Calculated properties

Q: What does r2SCAN+rVV10 give for a surface Ti atom (bonded to 6 O; 1.5 Å below the adsorbate-free surface's top heavy atom) beside the adsorbed product of the step O-H* + MoO2Cl2 → O-MoO2Cl* + HCl on hydroxylated anatase TiO₂(001) at a terminal OH coverage of 4.7 nm⁻² (adsorbate coverage of 0.78 per nm²) (remark: the real surface's full reconstruction is left out; the product may have lower forms)?
A: The shortest Ti-O bond distance is 1.78 Å and the longest Ti–O bond is 2.26 Å.

Task: estimate the r2SCAN ΔSCF result for an N atom (bonded to 5 Ti at 2.08 to 2.13 Å; 2.4 Å into the electrode from the electrode's outer plane) in a stack of MIM structure with a monoclinic HfO₂(010) dielectric, TiN(001) electrodes and 7.5 × 10¹⁴ cm⁻² of excess O (remark: atoms' shifts narrowly missed their lab check; one small model of the interface).
Answer: XPS binding energy of N 1s with respect to the Fermi level, calibrated to a single experimental line 396.60 eV and N 1s core-level shift relative to the mean binding energy inside the electrode -0.46 eV